{"compound": "ZrTaNb4N6", "space_group": "C2/m", "system": "+1% biaxial strain in the (100) plane", "method": "DFT-r2SCAN", "volume per atom [Å³/atom]": 11.1}